Simulation summary

- NaLi<sub>4</sub>Sc<sub>6</sub>Cr<sub>3</sub>O<sub>6</sub>(CO<sub>3</sub>)<sub>10</sub> in P-3: r²SCAN (remark: the magnetic order is undecided) largest atomic moment 2.30 μB, magnetisation 0.06 T, lead of parallel spins over the best other order -143 meV per magnetic atom
- Y<sub>2</sub>Ni<sub>2</sub>O<sub>5</sub> in Pnma: r2SCAN+U largest atomic moment 1.69 μB, magnetisation 0.00 T, lead of parallel spins over the best other order -31 meV per magnetic atom
- Ga2RuO5 in P2/m: r²SCAN largest atomic moment 1.15 μB
- FeRuTcO6 in C2: r2SCAN+U largest atomic moment 3.95 μB, magnetisation 0.62 T, lead of parallel spins over the best other order 17 meV per magnetic atom
- GdIn<sub>2</sub>O<sub>4</sub> in Cm: r²SCAN (remark: the magnetic order is undecided) largest atomic moment 6.87 μB, magnetisation 0.26 T, size of the spin polarisation at Fermi level 1 %, lead of parallel spins over the best other order -3 meV per magnetic atom
- LuIrO4 in Pnnm: r²SCAN largest atomic moment 0.78 μB, magnetisation 0.00 T, lead of parallel spins over the best other order -19 meV per magnetic atom
- MgNi<sub>2</sub>Bi in P-3: r2SCAN+rVV10 (remark: the magnetic order is undecided) largest atomic moment 0.81 μB, magnetisation 0.13 T, size of the spin polarisation at Fermi level 39 %, lead of parallel spins over the best other order 0.0 meV per magnetic atom
- VPtSi in Pnma: LDA largest atomic moment 0.71 μB, magnetisation 0.00 T, size of the spin polarisation at Fermi level 0.00 %, lead of parallel spins over the best other order -11 meV per magnetic atom